Computed values

## Mg3MnO4 in Cmmm, start: HSE06
spin-polarised G0W0 from HSE06 results
height of the lowest empty d state above the conduction band bottom from one-shot GW on top of HSE06: 2.01 eV